Calculated properties

Task: estimate the MS0 result for rhombohedral Sc3Ti5N8 (R-3m) (remark: doubtful: it includes the strain energy of another functional's geometry).
Answer: energy of formation -1.90 eV per atom

Task: estimate the DFT-PBEsol result for monoclinic Sn2Ge3Si7 (Pm).
Answer: calculated widest gap near the Fermi level 0.249 eV and calculated gap between filled and empty levels 0.249 eV

Q: What does DFT-PBEsol give for Ni on the Ir site (Ni_{Ir}) in tetragonal TiIrCoAl (P4mm) (substituted fraction x = 1/8)?
A: The density of states within about 0.4 eV of the Fermi level is 0.719 states/eV per atom.

Q: What does GAM give for hexagonal TiNbAlN(11-20) surface (P-6m2) (7.5-Å-thick slab) (remark: doubtful: it includes the strain energy of another functional's geometry)?
A: The surface energy is 2.59 J/m².

Q: What does HLE16 give for Sb substituting for Sn in MgSnF6 (R-3) (1 in 4) (remark: doubtful: differences from other cells or methods may come from unequal k-meshes, smearings or other settings)?
A: The largest spin moment on one atom is 0.357 μB.

Q: What does DFT (r2SCAN) give for Pd4Cu3In2 (C2/m)?
A: The shortest distance between two atoms is 2.491 Å.

Q: What does DFT (LDA) give for the neutral F vacancy (V_{F}) (4-fold site) in trigonal CsLaPbF6 (P3) (cell size N_atoms = 27)?
A: The net spin moment of the cell is 1 μB and the largest spin moment on one atom is 0.550 μB.

Q: What does hybrid DFT (HSE06) give for P on the O site (P_{O}) (site 1 of 3) in monoclinic BaTiV2O8 (C2/m) (substituted fraction x = 1/32) (remark: doubtful)?
A: The calculated widest gap near the Fermi level is 1.564 eV.

Task: estimate the DFT (LDA) result for a (010) film of ScAlO3 (film thickness ~8 Å, plane indexed on the ordered lattice, Ga replacing the outermost Sc atoms).
Answer: electron affinity 3.90 eV

Task: estimate the DFT (LDA) result for tetragonal U2PtC2(110) surface (I4/mmm) (7.4-Å-thick slab).
Answer: surface energy 1.79 J/m²

Q: What does r2SCAN+rVV10 give for Ag substituting for Co in Co2HfSi2 (I4/mmm) (1 in 10)?
A: The density of states within about 0.4 eV of the Fermi level is 0.523 states/eV per atom.

Q: What does DFT (LDA) give for Co substituting for Cu in stannite Cu2CdSnSe4 (I-42m) (1 in 8) (remark: doubtful: it includes the strain energy of another functional's geometry)?
A: The substitution energy is 1.71 eV.

Task: estimate the hybrid DFT (HSE06) result for the (11-20) surface of RbRuF6 (R-3m) (11.7 Å film).
Answer: mean distance to the nearest neighbour 1.994 Å, distance between the film's outermost nuclei 10.52 Å and shortest distance between two atoms 1.841 Å

Task: estimate the DFT (r2SCAN) result for tetragonal InGa4As5(100) surface (I-4m2) (8.1-Å-thick slab).
Answer: ionization potential 5.11 eV

Task: estimate the hybrid DFT (HSE06) result for monoclinic VAu(100) surface (P21/m) (5.5-Å-thick slab).
Answer: density of states within about 0.2 eV of the Fermi level 0.657 states/eV per atom

Task: estimate the N12-SX result for triclinic K2Cd3SnP4 (P1).
Answer: calculated gap between filled and empty levels 0.178 eV